Computed values

Calculations on the dissociative (e,2e) reaction of gas-phase C2F leading to neutral C2 and the F⁺ ion (parent molecule: fluoroethynyl radical) with B2GP-PLYP-D3(BJ)//ωB97X-D3(BJ) (remark: not checked against measurements) yield a thermochemical threshold energy at 0 K of 22.10 eV.
Calculations on the electron-induced dipolar dissociation of gaseous IrOCl2 into O⁻ and IrCl2⁺ with B2GP-PLYP-D3(BJ)//ωB97X-D3(BJ) (remark: not checked against measurements) yield a thermochemical threshold energy at 0 K of 13.10 eV.
With r²SCAN-D4//ωB97X-D3(BJ), we obtain for the gas-phase dissociative electron attachment e⁻ + GeH3(OtBu) → GeH3⁻ + OtBu (remark: not checked against measurements) a thermochemical threshold energy at 0 K of 1.90 eV.
With B2GP-PLYP-D3(BJ)//ωB97X-D3(BJ), we obtain for the gas-phase dissociative electron attachment e⁻ + SiF3(SH) → SiF2(SH) + F⁻ (remark: not checked against measurements) a thermochemical threshold energy at 0 K of 3.44 eV.
Calculations on the dissociative (e,2e) reaction of gas-phase SnF(OH)2 leading to neutral Sn(OH)2 and the F⁺ ion with PBE0-D3(BJ)//ωB97X-D3(BJ) (remark: not checked against measurements) yield a thermochemical threshold energy at 0 K of 20.31 eV.
Calculations on the reaction AsOI2(g) + e⁻ → AsOI(g) + I⁻(g) with CCSD(T)//ωB97X-D3(BJ) (remark: not checked against measurements) yield a thermochemical threshold energy at 0 K of -2.64 eV.
Calculations on the gas-phase dissociative ionization e⁻ + Me-amd → CH3NCCH3⁺ + NMe + 2 e⁻ (parent molecule: the neutral radical of the N,N'-dimethylacetamidinato ligand) with B2GP-PLYP-D3(BJ)//ωB97X-D3(BJ) (remark: not checked against measurements) yield a thermochemical threshold energy at 0 K of 8.77 eV.
Calculations on the gas-phase dissociative ionization e⁻ + AlMe2(nBu) → AlMe2⁺ + nBu + 2 e⁻ with ωB97M-V//ωB97X-D3(BJ) (remark: not checked against measurements) yield a thermochemical threshold energy at 0 K of 9.46 eV.
With r²SCAN-D4//ωB97X-D3(BJ), we obtain for the gas-phase dissociative ionization e⁻ + GeH2(NMe3) → GeH2 + NMe3⁺ + 2 e⁻ (remark: not checked against measurements) a thermochemical threshold energy at 0 K of 8.75 eV.
With r²SCAN-D4//ωB97X-D3(BJ), we obtain for the gas-phase dissociative ionization e⁻ + Ni(dmamp) → Ni⁺ + dmamp + 2 e⁻ (dmamp: 1-dimethylamino-2-methyl-2-propoxo) (remark: not checked against measurements; the double hybrid and the other functionals disagree) a thermochemical threshold energy at 0 K of 11.82 eV.
With B2GP-PLYP-D3(BJ)//ωB97X-D3(BJ), we obtain for gas-phase dissociative attachment (e + Ru(CO)4(PH3) → PH3 + Ru(CO)4⁻) (remark: not checked against measurements) a thermochemical threshold energy at 0 K of -0.56 eV.
With B2GP-PLYP-D3(BJ)//ωB97X-D3(BJ), we obtain for the gas-phase dissociative electron attachment e⁻ + FeH(CO) → Fe(CO) + H⁻ (remark: not checked against measurements; spin-contaminated; a ground state's spin is unsure) a thermochemical threshold energy at 0 K of 2.64 eV.
Calculations on the gas-phase ion-pair formation e⁻ + SiF3(NEt2) → SiF3⁻ + NEt2⁺ (rearranged) + e⁻ with PBE0-D3(BJ)//ωB97X-D3(BJ) (remark: not checked against measurements) yield a thermochemical threshold energy at 0 K of 7.17 eV.
Calculations on the dissociative (e,2e) reaction of gas-phase GeF2Br leading to neutral GeFBr and the F⁺ ion with CCSD(T)//ωB97X-D3(BJ) (remark: not checked against measurements) yield a thermochemical threshold energy at 0 K of 20.45 eV.
With CCSD(T)//ωB97X-D3(BJ), we obtain for the electron-induced dipolar dissociation of gaseous HOCO into O⁻ and C(OH)⁺ (parent molecule: hydroxyformyl radical) (remark: not checked against measurements) a thermochemical threshold energy at 0 K of 13.06 eV.
With CCSD(T)//ωB97X-D3(BJ), we obtain for the gas-phase dissociative electron attachment e⁻ + SiCpH → SiH + Cp⁻ (remark: not checked against measurements) a thermochemical threshold energy at 0 K of 1.26 eV.
With PBE0-D3(BJ)//ωB97X-D3(BJ), we obtain for the gas-phase dissociative ionization e⁻ + Ir(allyl)(CO) → Ir(CO) + allyl⁺ + 2 e⁻ (remark: not checked against measurements) a thermochemical threshold energy at 0 K of 11.14 eV.
With B2GP-PLYP-D3(BJ)//ωB97X-D3(BJ), we obtain for BCl⁺ formation from gas-phase BOCl (e⁻ + BOCl → BCl⁺ + O + 2e⁻) (remark: not checked against measurements) a thermochemical threshold energy at 0 K of 18.02 eV.
Calculations on e + IrCl(PF3) → PF3 + IrCl+ + 2e (dissociative ionization, gas phase) with r²SCAN-D4//ωB97X-D3(BJ) (remark: not checked against measurements) yield a thermochemical threshold energy at 0 K of 11.66 eV.
Calculations on the reaction C5F12(g) + e⁻ → CF3CF2CFCF2CF3(g) + F⁻(g) (parent molecule: perfluoropentane) with PBE0-D3(BJ)//ωB97X-D3(BJ) (remark: not checked against measurements) yield a thermochemical threshold energy at 0 K of 1.39 eV.
Calculations on the electron-induced dipolar dissociation of gaseous MoF5(OH) into MoF5⁺ and OH⁻ with ωB97M-V//ωB97X-D3(BJ) (remark: not checked against measurements) yield a thermochemical threshold energy at 0 K of 11.17 eV.
Calculations on the Cl-loss channel forming Te(NCO)⁻ in DEA to gaseous TeCl(NCO) with r²SCAN-D4//ωB97X-D3(BJ) (remark: not checked against measurements) yield a thermochemical threshold energy at 0 K of 0.23 eV.
Calculations on the gas-phase dissociative ionization e⁻ + TaCl4(OCH2CF3) → TaCl4⁺ + OCH2CF3 + 2 e⁻ with ωB97M-V//ωB97X-D3(BJ) (remark: not checked against measurements) yield a thermochemical threshold energy at 0 K of 11.18 eV.
With ωB97M-V//ωB97X-D3(BJ), we obtain for the dissociative (e,2e) reaction of gas-phase TaCl4(OH) leading to neutral TaCl3(OH) and the Cl⁺ ion (remark: not checked against measurements) a thermochemical threshold energy at 0 K of 16.73 eV.
With PBE0-D3(BJ)//ωB97X-D3(BJ), we obtain for CF3⁺ formation from gas-phase CHF3 (e⁻ + CHF3 → CF3⁺ + H + 2e⁻) a thermochemical threshold energy at 0 K of 13.40 eV.
With ωB97M-V//ωB97X-D3(BJ), we obtain for the gas-phase ion-pair formation e⁻ + ZrCl2(NMe2)2 → ZrCl2(NMe2)⁺ + NMe2⁻ + e⁻ (remark: not checked against measurements) a thermochemical threshold energy at 0 K of 10.13 eV.
Calculations on the gas-phase ion-pair formation e⁻ + ZrH2 → ZrH⁺ + H⁻ + e⁻ with PBE0-D3(BJ)//ωB97X-D3(BJ) (remark: not checked against measurements) yield a thermochemical threshold energy at 0 K of 8.94 eV.
With PBE0-D3(BJ)//ωB97X-D3(BJ), we obtain for the gas-phase dissociative electron attachment e⁻ + SiMe2Et → SiMe2 + C2H5⁻ (remark: not checked against measurements) a thermochemical threshold energy at 0 K of 3.01 eV.
With PBE0-D3(BJ)//ωB97X-D3(BJ), we obtain for the gas-phase dissociative ionization e⁻ + AcOMe → CH3OC(O)CH2⁺ (rearranged) + H + 2 e⁻ (parent molecule: methyl acetate) a thermochemical threshold energy at 0 K of 12.49 eV.
Calculations on Sn(NH2)3⁺ formation from gas-phase SnH(NH2)3 (e⁻ + SnH(NH2)3 → Sn(NH2)3⁺ + H + 2e⁻) with PBE0-D3(BJ)//ωB97X-D3(BJ) (remark: not checked against measurements; a structure keeps a stray imaginary mode) yield a thermochemical threshold energy at 0 K of 9.42 eV.
Calculations on the gas-phase dissociative ionization e⁻ + Se(OH)(OMe) → Se(OH)⁺ + OCH3 + 2 e⁻ with B2GP-PLYP-D3(BJ)//ωB97X-D3(BJ) (remark: not checked against measurements) yield a thermochemical threshold energy at 0 K of 11.49 eV.
Calculations on the gas-phase dissociative ionization e⁻ + W(SiMe3)F5 → WF5⁺ + SiMe3 + 2 e⁻ with PBE0-D3(BJ)//ωB97X-D3(BJ) (remark: not checked against measurements) yield a thermochemical threshold energy at 0 K of 10.90 eV.